Simulation summary

Crystal & Space group & Method & Remark & ΔHf [eV per atom] \\
\hline
Ti4AlGeC2 & P-6m2 & LAK & - & -0.8 \\
BiNa2Cs & Fm-3m & OFR2 & - & -0.4 \\
GaCoF6 & R-3 & DFT (PBEsol) & - & -2.1 \\
GaYO3 & Imma & LAK & doubtful: it includes the strain energy of another functional's geometry & -3.0 \\
AlLiRb2H6 & Fm-3m & r2SCAN meta-GGA & - & -0.3 \\
HgBeGe2As4 & Ama2 & PET-OMAD-S (machine-learned potential) & - & 0.0 \\
K2Ge2F4ICl & Pm & DFT (PBEsol) & - & -2.0 \\
ordered Sr0.5Ca0.5SnO3 & P4/mmm & DFT (PBEsol) & - & -2.2 \\
SnPb3S4 & Cmmm & DFT-LDA & doubtful: it includes the strain energy of another functional's geometry & -0.6 \\
RhNb & P4/mmm & PET-OMat-S (machine-learned potential) & - & -0.4 \\
YGaPbSi & P4/mmm & DFT (PBEsol) & - & -0.4 \\
CoSrNaH6 & F-43m & HSE06 hybrid DFT & - & -0.5 \\
Mn2FeSi2 & Immm & SevenNet-0 (machine-learned potential) & doubtful: it relaxed to a cell whose proportions differ from the given one's by over 8% & -0.3 \\
ZnCoTa2 & P4/mmm & HSE06 hybrid DFT & doubtful: the reference from which the result counts may be unsound & 0.1 \\
SnF3Br & Pmmn & vdW-DF-C09 & doubtful: it includes the strain energy of another functional's geometry & -1.9 \\
RbAsH4 & C2 & RPA@r²SCAN & doubtful: it includes the strain energy of another functional's geometry & 0.0 \\
HfZrSi & I4/mmm & HSE06 hybrid DFT & doubtful: it includes the strain energy of another functional's geometry & -0.7 \\
C18H10S2 & P21/c & r²SCAN+D3(BJ) & - & 0.0 \\
Au3CuEu2Si4 & C222 & DFT (PBEsol) & - & -0.6 \\
MgHgSn2P4 & I-4 & HSE06 hybrid DFT & - & -0.2 \\
Mo3NbTiTa & P2/m & r2SCAN meta-GGA & - & -0.1 \\
CdZn2O3 & Cmc21 & MS-B86bl & doubtful: it includes the strain energy of another functional's geometry & -1.1 \\
TaLaN2O & P4mm & RPA@r²SCAN & - & -2.0 \\
RuMgO4 & I41/a & HSE06 hybrid DFT & doubtful: it includes the strain energy of another functional's geometry & -1.3 \\
SnHf3O2 & C2/m & DFT (PBEsol) & - & -1.6 \\
Ni2ZrAs2 & I4/mmm & AM05 & - & -0.6 \\
ScSnBr5 & Immm & r2SCAN meta-GGA & - & -1.5 \\
C5H5FIN & P21/m & r²SCAN+D3(BJ) & - & -0.3 \\
Zr4C2AsO & R-3m & DFT-LDA & doubtful: it includes the strain energy of another functional's geometry & -1.5 \\
CuCo2 & P2/m & DFT (PBEsol) & - & 0.1 \\
SnAl2BaO6 & P4/mmm & rSCAN & doubtful: it includes the strain energy of another functional's geometry & -2.5 \\
BaIr & Pnma & r2SCAN meta-GGA & doubtful & -0.3 \\